Computed values

- RuCu3Al8 [Pm-3m], Pd substituting for Cu, 1 in 6: r2SCAN+SOC substitution energy -1.3 eV
- tetragonal La4Rh [I41/amd, #141], Sr at the La position, 1-in-24 replacement: PET-OMat-S (machine-learned potential) substitution energy 0.4 eV